compound; system; functional; remark; result
m-hafnium(IV) oxide; point defect As_Hf, net spin 0 μB at charge -3 and 1 μB at charge -4; HISS; "one charge is never the lowest (negative U); the same atoms are lower as another defect; a lower electronic state was found; it has rearranged away from the named sites; from an extrapolated curve; such values missed their lab check"; relaxation energy in charge state -4, from the equilibrium geometry of charge state -3 3.91 eV
low quartz (silicon(IV) oxide); Hᵢ-C_O complex, net spin 0 μB at charge +1 and 1 μB at charge 0; DD-r²SCAN; such values missed their lab check; "relaxation energy in charge state +1, from the equilibrium geometry of charge state 0 1.18 eV; Huang–Rhys factor in charge state +1, starting from the geometry of charge state 0 21; accepting-mode phonon energy ħΩ for charge state +1, along the +1/0 configuration coordinate 46 meV; relaxation energy in charge state 0, from the equilibrium geometry of charge state +1 1.23 eV; Huang–Rhys factor in charge state 0, starting from the geometry of charge state +1 21; accepting-mode phonon energy ħΩ for charge state 0, along the +1/0 configuration coordinate 50 meV"